Calculated properties

| Crystal | Symmetry | System | Method | Remark | Result |
|---|---|---|---|---|---|
| tetragonal Ta2FeB2 | P4/mbm, #127 | neutral Ta_{Fe} center, supercell of 30 atoms | HSE12s | - | DOS within ~0.4 eV of EF 0.196 states/eV per atom; spin polarization near the Fermi level -7.01 %; net spin magnetisation per cell 12.79 Bohr magnetons; largest local spin magnetic moment μ_spin 3.136 Bohr magnetons |
| rhombohedral In4NAs2Sb | R3m, #160 | - | DFT-r2SCAN | - | DOS within ~0.4 eV of EF 0.106 states/eV per atom |
| BaPt4In | F-43m | - | optB88-vdW | doubtful | DOS within ~0.4 eV of EF 0.363 states/eV per atom |
| cubic Sc3MgO | Pm-3m, #221 | - | MS0 | - | DOS within ~0.4 eV of EF 0.615 states/eV per atom |
| tetragonal Ca2Pt4ZnSi3 | P-4m2, #115 | neutral V_{Pt} center (site 1 of 3), supercell of 40 atoms | DFT-PBEsol | - | DOS within ~0.4 eV of EF 0.487 states/eV per atom |
| VMo4Ge3 | I4/mcm | - | DFT-PBEsol | - | DOS within ~0.4 eV of EF 0.632 states/eV per atom; VRH shear modulus G 112.0 GPa; E_Hill 288.9 GPa; C11 392.2 GPa; C12 177.0 GPa; C13 138.2 GPa |
| D03 Fe3Ga | Fm-3m, #225 | Ge_{Ga} center, 1 in every 8 substituted | TM | - | DOS within ~0.4 eV of EF 0.927 states/eV per atom; spin polarization near the Fermi level -44.82 %; net spin magnetisation per cell 53.92 Bohr magnetons; largest local spin magnetic moment μ_spin 2.414 Bohr magnetons |
| trigonal Pt5S3Se5Te2 | P3m1, #156 | - | HSE06+D3(BJ) | doubtful: it relaxed to a cell whose proportions differ from the given one's by over 8% | DOS within ~0.4 eV of EF 0.187 states/eV per atom |
| tetragonal Au12AgZn3 | P4/mmm, #123 | - | BEEF-vdW | - | DOS within ~0.4 eV of EF 0.286 states/eV per atom |
| MoSi2-type Ti2Pd | I4/mmm | Mo substituting for Ti, 1 in 18 | r2SCAN+SOC | - | DOS within ~0.4 eV of EF 0.768 states/eV per atom |
| orthorhombic V2SeS | Pmc2_1, #26 | - | DFT (LDA) | - | DOS within ~0.4 eV of EF 0.858 states/eV per atom |
| CsAgCl3 | I4/mmm | neutral Ag-on-Cl antisite (5-fold site), 40-atom cell | AM05 | - | DOS within ~0.4 eV of EF 0.257 states/eV per atom |
| tetragonal Fe7Ir | I4/mmm, #139 | neutral V_{Fe} center (site 1 of 3), supercell of 32 atoms | DFT-PBEsol | - | DOS within ~0.4 eV of EF 0.972 states/eV per atom; spin polarization near the Fermi level 13.12 %; net spin magnetisation per cell 66.55 Bohr magnetons; largest local spin magnetic moment μ_spin 2.499 Bohr magnetons |
| tetragonal Ti3Ge | I4/mmm, #139 | Si_{Ge} center, 1 in every 9 substituted | DFT-HSE06 | - | DOS within ~0.4 eV of EF 0.673 states/eV per atom |
| monoclinic LaPtNi2 | C2/m, #12 | neutral V_{La} center (20-fold site), supercell of 36 atoms | DFT-r2SCAN | - | DOS within ~0.4 eV of EF 0.692 states/eV per atom; spin polarization near the Fermi level -34.14 %; net spin magnetisation per cell 5.681 Bohr magnetons; largest local spin magnetic moment μ_spin 0.531 Bohr magnetons |
| orthorhombic Hf3TiIn | Cmcm, #63 | Ta_{Hf} center (site 2 of 3), 16.7% Ta substitution | DFT-r2SCAN | - | DOS within ~0.4 eV of EF 0.885 states/eV per atom |
| monoclinic WPt2Ni2 | C2/m, #12 | neutral V_{Ni} center, supercell of 30 atoms | BEEF-vdW | - | DOS within ~0.4 eV of EF 0.837 states/eV per atom |
| Mg2Au9 | P-1 | - | HSE12s | - | DOS within ~0.4 eV of EF 0.232 states/eV per atom |
| tetragonal V5Al4 | I4/mmm, #139 | Ta_{V} center (next to 6 Al and 6 V), 1 in every 15 substituted | r2SCAN+SOC | - | DOS within ~0.4 eV of EF 0.601 states/eV per atom |
| monoclinic AgAu7CuSn2 | Cm, #8 | - | r2SCAN+SOC | - | DOS within ~0.4 eV of EF 0.311 states/eV per atom |
| monoclinic Pt2ZnAu | C2/c, #15 | - | DFT-r2SCAN | - | DOS within ~0.4 eV of EF 0.445 states/eV per atom; VRH shear modulus G 31.67 GPa; E_Hill 90.15 GPa; ΔH_mix relative to PtZn (Pmmn) and PtAu (Pmmn) -13.45 meV atom⁻¹; isotropic Poisson ratio (VRH) 0.424; polycrystalline longitudinal sound velocity 3.687 km/s |
| In2Pd4SnSbBi2 | Cm | - | r2SCAN+SOC | - | DOS within ~0.4 eV of EF 0.382 states/eV per atom |
| monoclinic BaCaAg2Zn2 | C2/m, #12 | Mg_{Ca} center, 1 in every 4 substituted | DFT-HSE06 | - | DOS within ~0.4 eV of EF 0.501 states/eV per atom |
| Ti2TaB6 | P-31m | neutral Ta vacancy, 54-atom cell | optB88-vdW | - | DOS within ~0.4 eV of EF 0.176 states/eV per atom |
| cubic Sr4SbTe3 | Pm-3m, #221 | neutral V_{Sr} center (next to 6 Te), supercell of 32 atoms | WC | - | DOS within ~0.4 eV of EF 0.807 states/eV per atom |
| In3PSb2 | P-3m1 | S substituting for P, 1 in 4 | DFT-r2SCAN | - | DOS within ~0.4 eV of EF 0.452 states/eV per atom |
| orthorhombic TiMoAuAl | Pmmm, #47 | - | r2SCAN+SOC | - | DOS within ~0.4 eV of EF 0.591 states/eV per atom |
| monoclinic Ca4Mg2Co3Rh | C2, #5 | - | DFT-PBEsol | - | DOS within ~0.4 eV of EF 0.870 states/eV per atom; spin polarization near the Fermi level -42.03 %; VRH shear modulus G 24.06 GPa; E_Hill 63.49 GPa; highest Gamma-point phonon wavenumber of the calculated cell 296.0 1/cm; largest local spin magnetic moment μ_spin 1.123 Bohr magnetons |
| hexagonal Mg4Pd2GaAl | P-6m2, #187 | In_{Pd} center (next to 3 Al and 8 Mg), 1 in every 8 substituted | DFT-PBEsol | doubtful | DOS within ~0.4 eV of EF 0.252 states/eV per atom |
| orthorhombic Ta5NbW6 | Immm, #71 | neutral V_{W} center (next to 1 Nb and 7 Ta), supercell of 24 atoms | DFT-r2SCAN | - | DOS within ~0.4 eV of EF 0.846 states/eV per atom |
| L10 TiAl | - | Ag_{Al} center, 1 in every 16 substituted | DFT-r2SCAN | - | DOS within ~0.4 eV of EF 0.834 states/eV per atom |
| orthorhombic Co6Ga5Ge | Cmmm, #65 | - | DFT-PBEsol | - | DOS within ~0.4 eV of EF 0.577 states/eV per atom; spin polarization near the Fermi level 20.22 %; VRH shear modulus G 63.67 GPa; E_Hill 172.5 GPa; largest local spin magnetic moment μ_spin 0.378 Bohr magnetons; isotropic Poisson ratio (VRH) 0.355 |